Calculated properties

polar orthorhombic (Pca21) Hf0.5Zr0.5O2 with Gd on 3.12% of the cation sites and Ta on 3.12% of the cation sites (stress-free, one quasi-random Hf15Zr15GdTaO64 cell) was studied in r2SCAN+rVV10 (remark: not checked against measurements), where its mean electronic dielectric constant equals 4.91. Within DFT (LDA), Si- and Ce-codoped o-HfO2 (Pca2₁), Si at 6.25% and Ce at 6.25% of the cation sublattice (cell and ions relaxed to zero stress, single Hf28Si2Ce2O64 SQS cell) (remark: not checked against measurements) is found to have a mean electronic dielectric constant of 5.23. Within r2SCAN+rVV10, barium and niobium co-doped HfO2, monoclinic P21/c polymorph, 3.12% and 6.25% of cation sites respectively (cell and ions relaxed to zero stress, single Hf29Nb2BaO64 SQS cell) (remark: not checked against measurements) is found to have a mean electronic dielectric constant of 4.72. Within r2SCAN+rVV10, polar orthorhombic (Pca21) ZrO2 with Fe on 6.25% of the cation sites and compensating vacancies on 1.56% of the O sites (stress-free, one quasi-random Zr30Fe2O63 cell) (remark: not checked against measurements) is found to have a mean electronic dielectric constant of 5.14. Within DFT-PBEsol, monoclinic (P21/c) Hf0.5Zr0.5O2 with Nb on 12.5% of the cation sites and compensating vacancies on 3.12% of the cation sites (stress-free, one quasi-random Zr14Hf13Nb4O64 cell) (remark: not checked against measurements) is found to have a mean electronic dielectric constant of 5.30. monoclinic ZrO2 of space group P21/c doped with Y (6.25% of cation sites) and Gd (6.25% of cation sites), compensated by vacancies on 3.12% of O sites (cell and ions relaxed to zero stress, single Zr28Y2Gd2O62 SQS cell) was studied in DFT-PBEsol (remark: not checked against measurements), where its mean electronic dielectric constant equals 5.12. Within DFT-PBEsol, tetragonal (P42/nmc) Hf0.5Zr0.5O2 with La on 3.12% of the cation sites, Al on 3.12% of the cation sites and compensating vacancies on 1.56% of the O sites (stress-free, one quasi-random Hf15Zr15LaAlO63 cell) (remark: not checked against measurements; the tetragonal cell is distorted, and is tetragonal only on average; the cell is held, and may deform if free) is found to have a mean electronic dielectric constant of 5.31. Within DFT-PBEsol, P21/c HfO2 doped with 6.25% Si on cation sites, the dopants filling adjacent cation planes in turn perpendicular to the b axis of the polar phase (unstrained Hf30Si2O64 supercell) (remark: not checked against measurements) is found to have a mean electronic dielectric constant of 4.86. Within DFT (LDA), calcium-doped HfO2, monoclinic P21/c polymorph, 6.25% cation-site substitution, 3.12% of O sites vacant as compensation (cell and ions relaxed to zero stress, single Hf30Ca2O62 SQS cell) (remark: not checked against measurements) is found to have a mean electronic dielectric constant of 4.84. monoclinic (P21/c) HfO2 with Y on 12.5% of the cation sites and compensating vacancies on 3.12% of the O sites, with the dopants filling adjacent cation planes in turn, normal to the polar phase's a axis (stress-free, Hf28Y4O62 cell) was studied in DFT-r2SCAN (remark: not checked against measurements), where its mean electronic dielectric constant equals 4.42. tetragonal (P42/nmc) HfO2 with N on 3.12% of the anion sites and compensating vacancies on 1.56% of the O sites (clamped to the polar phase's (111) plane at -2% biaxial strain, in its own lowest orientation, Hf32O61N2 cell) was studied in DFT (LDA) (remark: not checked against measurements; the tetragonal cell is distorted, and is tetragonal only on average), where its mean electronic dielectric constant equals 5.26. ferroelectric HfO2 (space group Pca2_1) doped with aluminum at 12.5% of the cation sites in clusters of neighboring atoms and compensated by vacancies at 3.12% of the oxygen sites (unstrained Hf28Al4O62 supercell) was studied in DFT-PBEsol (remark: not checked against measurements), where its mean electronic dielectric constant equals 4.89. Within DFT-PBEsol, tetragonal (P42/nmc) HfO2 with La on 12.5% of the cation sites, Ti on 6.25% of the cation sites and compensating vacancies on 3.12% of the O sites (stress-free, one quasi-random Hf26La4Ti2O62 cell) (remark: not checked against measurements; the tetragonal cell is distorted, and is tetragonal only on average) is found to have a mean electronic dielectric constant of 5.18. polar orthorhombic (Pca21) Hf0.5Zr0.5O2 with Ta on 6.25% of the cation sites and N on 3.12% of the anion sites (cell and ions relaxed to zero stress, single Hf15Zr15Ta2O62N2 SQS cell) was studied in DFT (LDA) (remark: not checked against measurements), where its mean electronic dielectric constant equals 5.52. tetragonal (P42/nmc) HfO2 with Tb on 12.5% of the cation sites and compensating vacancies on 3.12% of the O sites (stress-free, one quasi-random Hf28Tb4O62 cell) was studied in DFT (LDA) (remark: not checked against measurements; the tetragonal cell is distorted, and is tetragonal only on average; the cell is held, and may deform if free), where its mean electronic dielectric constant equals 5.08. tetragonal (P42/nmc) Hf0.5Zr0.5O2 with Si on 6.25% of the cation sites (clamped to the polar phase's (111) plane at 0% biaxial strain, in its own lowest orientation, one quasi-random Hf15Zr15Si2O64 cell) was studied in r2SCAN+rVV10 (remark: not checked against measurements; the tetragonal cell is distorted, and is tetragonal only on average), where its mean electronic dielectric constant equals 4.78. tetragonal (P42/nmc) ZrO2 with La on 12.5% of the cation sites and compensating vacancies on 3.12% of the O sites, with the dopants clustered on neighbouring sites (unstrained Zr28La4O62 supercell) was studied in r2SCAN+rVV10 (remark: not checked against measurements; the tetragonal cell is distorted, and is tetragonal only on average; the atoms moved further after the cell was relaxed, which leaves some stress), where its mean electronic dielectric constant equals 4.96. Within DFT-PBEsol, zinc-doped ZrO2, monoclinic P21/c polymorph, 9.38% cation-site substitution, 4.69% of O sites vacant as compensation (cell and ions relaxed to zero stress, single Zr29Zn3O61 SQS cell) (remark: not checked against measurements) is found to have a mean electronic dielectric constant of 5.15. polar orthorhombic (Pca21) Hf0.5Zr0.5O2 with La on 12.5% of the cation sites, Ce on 6.25% of the cation sites and compensating vacancies on 3.12% of the O sites (stress-free, one quasi-random Hf13Zr13La4Ce2O62 cell) was studied in DFT-HSE06 (remark: not checked against measurements; the polar phase is strongly distorted), where its mean electronic dielectric constant equals 4.53. t-phase Hf0.5Zr0.5O2 (space group P42/nmc) (epitaxially strained to the (101) plane of the polar phase at +1% biaxial strain, in its own lowest-energy orientation, single Hf16Zr16O64 SQS) was studied in DFT (LDA) (remark: not checked against measurements), where its mean electronic dielectric constant equals 5.39. t-phase ZrO2 (P42/nmc) doped with 12.5% Ga (cation-site basis) and 6.25% F (anion-site basis) (cell and ions relaxed to zero stress, single Zr28Ga4O60F4 SQS cell) was studied in DFT-PBEsol (remark: not checked against measurements; the tetragonal cell is distorted, and is tetragonal only on average), where its mean electronic dielectric constant equals 5.24. Within DFT (LDA), polar orthorhombic (Pca21) HfO2 with N on 3.12% of the anion sites and compensating vacancies on 1.56% of the O sites (stress-free, Hf32O61N2 cell) (remark: not checked against measurements) is found to have a mean electronic dielectric constant of 5.24. Mg-doped tetragonal (P42/nmc) HfO2 with Mg on 6.25% of cation sites and compensating vacancies on 3.12% of O sites (epitaxially strained to the (001) plane of the polar phase at 0% biaxial strain, in its own lowest-energy orientation, single Hf30Mg2O62 SQS) was studied in DFT (LDA) (remark: not checked against measurements; the tetragonal cell is distorted, and is tetragonal only on average), where its mean electronic dielectric constant equals 5.01. tetragonal (P42/nmc) ZrO2 with Ga on 6.25% of the cation sites and Ta on 6.25% of the cation sites (stress-free, one quasi-random Zr28Ga2Ta2O64 cell) was studied in DFT-PBEsol (remark: not checked against measurements; the cell is held, and may deform if free), where its mean electronic dielectric constant equals 5.53.